Calculated properties

## O vacancy near the interface of HfO2/SiO2 on Si(001), Hf-coordinated site (CN = 3) in a-HfO2, d = 2.7 Å from interface 2, the first SiO2/HfO2 junction
HSE results
remark: one site in one model; shallow levels aren't counted; a lower structure may be missing
equilibrium trap charge state with EF at Ev of Si: 2 e
equilibrium defect charge for the Fermi level at EC of Si: 0.00 e

## Si3≡Si• dangling bond near the SiO2/Si(001) interface, at a depth of 0.8 Å in the Si from interface 2
HSE results
remark: one site in one model; shallow levels aren't counted
equilibrium trap charge state with EF at Ev of Si: 0.00 e
equilibrium defect charge for the Fermi level at EC of Si: -1 e

## V_O defect in the interface region of Al2O3 on Si(001), in a-Al2O3 at a distance of 6.7 Å from interface 1, where the upper Si(001) surface meets Al2O3, at a position bonded to 3 Al
HSE results
remark: one site in one model; shallow levels aren't counted; includes a wider rearrangement of the stack; a lower structure may be missing
equilibrium trap charge state with EF at Ev of Si: 2 e
equilibrium defect charge for the Fermi level at EC of Si: 0.00 e

## H_i in the interfacial region of Si4O5N2 on Si(001), interface 1, 0.1 Å deep in Si, 1 bonded N neighbours when charged +1, 1 bonded Si when charged -1
HISS results
remark: one site in one model; shallow levels aren't counted
equilibrium trap charge state with EF at Ev of Si: 1 e
equilibrium defect charge for the Fermi level at EC of Si: -1 e

## an O vacancy near the interface of Hf0.5Zr0.5O2/SiO2 on Si(001), 2.3 Å into the amorphous SiO2 from interface 3, the second interface of SiO2 with Hf0.5Zr0.5O2, at a site bonded to 2 Si
HISS results
remark: one site in one model; shallow levels aren't counted; includes a wider rearrangement of the stack
equilibrium trap charge state with EF at Ev of Si: 2 e
equilibrium defect charge for the Fermi level at EC of Si: 0.00 e

## an N vacancy near the interface of Si3N4 on Si(001), 0.1 Å into the Si from interface 1
HSE results
remark: one site in one model; shallow levels aren't counted
equilibrium trap charge state with EF at Ev of Si: 1 e
equilibrium defect charge for the Fermi level at EC of Si: -1 e